Crystal & Symmetry & System & Functional & Remark & Electron effective mass [mₑ] \\
\hline
MgZnO2 & C2/m, No. 12 & -2.4% strain applied along the [100] axis & DFT-LDA & - & 0.28 \\
Cs3ScBr6 & Fm-3m, No. 225 & - & MS2 & doubtful & 2.11 \\
LiNbO3 (lithium niobate) & Pna2_1, No. 33 & (001) in-plane biaxial strain of +1.2% & GGA-PBEsol & - & 0.76 \\
W4Se7Te & Cm, No. 8 & (100) in-plane biaxial strain of +2.4% & PBE+D3(BJ) & - & 0.46 \\